Calculated properties

crystal & theory & remark & reaction energy with each species adsorbed separately [eV] \\
\hline
the reaction CHCHC* → CHC* + CH* on Mo(321) & optB88-vdW//rev-vdW-DF2 & not checked against measurements & -0.24 \\